Calculated properties

r2SCAN meta-GGA gives a V_O in an m-HfO$_2$(010) stack with Mo(110) electrodes on both sides and 5.6 excess O/nm² (in monoclinic HfO$_2$, 9.4 Å from the outermost electrode layer at interface 1, site with 4 Hf nearest neighbours, areal density 9.4×10¹³ cm⁻²) (remark: one site in one model; not checked against measurements) a defect formation energy, E$_F$ set by the metal electrode, μ from the total energy of the O$_2$ molecule of 6.76 eV, a reaction energy for O scavenging from this site by the electrode, interstitial incorporation in its interior (negative = exothermic) of 5.91 eV and an energy to move O from this site to the nearer interface (negative if favorable) of 2.86 eV.
r2SCAN meta-GGA predicts that an O atom (bonded to 1 In, 1 Ga and 1 Zn; 2.63 Å from the defect) at interstitial H (charge -1; as H on metal; nearest metals Ga at 1.5 Å, Ga at 2.5 Å, Zn at 2.8 Å, Ga at 3.3 Å and Ga at 3.4 Å) in underdense amorphous InGaZnO$_4$ of density 5.53 g/cm³ (remark: such values missed their lab check; a learned potential made the glass; usually not the lowest form at this charge; includes a lasting rearrangement of the glass) has a ¹⁷O C_Q of 4.94 MHz and an asymmetry η$_Q$ of the quadrupole coupling tensor of 0.51.
transition-state theory on RPBE//r²SCAN+rVV10 gives the etch step (*N)3Si(NH2) + H2O(g) → (*N)3Si(OH) + NH3(g) (H2O replacing NH2) on amorphous Si$_3$N$_4$ functionalized with NH$_2$ (4.3/nm²) and NH (4.3/nm²) (initial d(Si-N) = 1.73, 1.73, 1.79, 1.79 Å at the reacting Si, 1.73 Å bond broken, cell area 1.16 nm²) (remark: r2SCAN+rVV10 missed its lab check on barriers; its edge-sharing tetrahedra may be unusually reactive; one patch of a glass that a learned potential made; one site of one small amorphous model; the surface is metastable, as it has a lower form) a log base 10 of the number of barrier crossings per second per open site from the gas at 250 °C and 1 Torr of -9.3, a log base 10 of the number of barrier crossings per second per open site from the gas at 600 °C and 1 Torr of -4.9, a log₁₀ of the surface reaction rate constant k (s⁻¹) from the adsorbed state at 25 °C of -10.3 and a log₁₀ of the surface reaction rate constant k (s⁻¹) from the adsorbed state at 250 °C of -0.7.
B2GP-PLYP-D3(BJ)//ωB97X-D3(BJ) predicts that the gas-phase dissociation GeCl3I → GeCl2I + Cl (remark: not checked against measurements) has a BDE(0 K) of 3.64 eV.
transition-state theory on ωB97M-V//r²SCAN+rVV10 gives the reaction O-H* + Hf(NMe2)4 → O-Hf(NMe2)3* + HNMe2 (Hf(NMe2)4 = tetrakis(dimethylamido)hafnium) at a full inhibitor layer of butanoic acid (bound by nPrCOOH + OH* → C4H7O2* + H2O; 3.4 per nm²), less one molecule per cell, on amorphous SiO$_2$ with 4.1×10¹⁴ OH/cm² (1.45 nm² slab cell, gas phase at 10 Pa) (remark: not checked against measurements; from a constrained structure, not a true saddle; one patch of a glass that a learned potential made; the slab has a lower form; the true top may be higher; with estimated vibrations) a lg(r$_{net}$ / s⁻¹) per site, competing pathways excluded, T = 150 °C of 4.1, a lg(r$_{net}$ / s⁻¹) per site, competing pathways excluded, T = 250 °C of 3.1 and a lg(r$_{net}$ / s⁻¹) per site, competing pathways excluded, T = 350 °C of 1.8.
r2SCAN meta-GGA gives Ge (Fd-3m) with In on 3.12% of the Ge sites (1.4×10²¹ cm⁻³) (periodic array of neutral dopants, at the undoped r2SCAN lattice, no spin-orbit coupling, conduction band edge taken at L) (remark: not checked against measurements) a ΔE$_C$ on doping, lowest sublevel of the split edge of 0.049 eV, a Bloch spectral weight of the lowest-lying level of the split CB edge of 72 %, a doping-induced shift of the second-lowest level of the split conduction band edge of 0.379 eV and an unfolded spectral weight of the second-lowest component of the split conduction band minimum of 18 %.
binary-encounter-Bethe (BEB) theory on Hartree-Fock orbitals with an ωB97M-V threshold predicts that gaseous InF2 (name: indium difluoride) (remark: not checked against measurements) has a peak total electron-impact ionisation cross-section of 5.59 Å² and an electron ionization (EI) cross-section peak energy of 114 eV.
r²SCAN-D4//ωB97X-D3(BJ) gives gaseous La(SMe)3 (name: tris(methanethiolato)lanthanum) (remark: not checked against measurements) a vertical IE of 7.78 eV, an IP_ad of 7.45 eV, an E(neutral) − E(anion) with both at the neutral equilibrium geometry of 0.90 eV, an EA_ad of 0.97 eV and a vertical photodetachment energy of the anion of 1.02 eV.